DFT results

| formula | space group | case | theory | result | lab value |
|---|---|---|---|---|---|
| rhombohedral VO (vanadium monoxide) | R$\bar{3}$m | -1% axial strain in the [0001] direction | DFT-PBE | unit-cell edge length a 3.190 Å; lattice constant c 6.529 Å; calculated density 5.795 g/cc; mean NN distance 2.139 Å; minimum distance from O to its nearest neighbors 2.139 Å; maximum first-shell O–neighbour separation r$_{max}$ 2.139 Å | unstrained VO (Fm-3m): density = 5.76 g/cm³ (288 to 298 K) |
| monoclinic FeTeS | P2$_{1}$/c | -1% axial strain in the [010] direction | DFT-PBE | unit-cell edge length a 5.895 Å; lattice parameter b 5.867 Å; lattice constant c 5.980 Å; calculated density 6.944 g/cc; mean NN distance 2.396 Å; minimum distance from Te to its nearest neighbors 2.453 Å | - |
| rhombohedral Cs$_{2}$CdSeSO$_{6}$ | R3m | under 3 GPa pressure | DFT (r2SCAN) | unit-cell edge length a 5.694 Å; lattice constant c 20.21 Å; calculated density 5.138 g/cc; mean NN distance 1.947 Å; minimum distance from S to its nearest neighbors 1.537 Å; maximum first-shell S–neighbour separation r$_{max}$ 1.537 Å | - |
| rhombohedral palladium platinum telluride (PdPtTe$_{2}$) | R3m | - | rev-vdW-DF2 | unit-cell edge length a 4.017 Å; lattice constant c 19.84 Å; calculated density 10.00 g/cc; mean NN distance 2.639 Å | - |